Calculated properties

Task: estimate the r2SCAN+rVV10 result for monoclinic NiRhTe4 (space group C2/m, no. 12).
Answer: width of hyperbolic range 0.00 eV and mean interband ε2 from 800 to 2500 nm 35